Calculated properties

Crystal	Space group	Method	Bandgap (r2SCAN, SOC included) [eV]
Mg2TaN3	C2/m	r²SCAN+SOC	1.51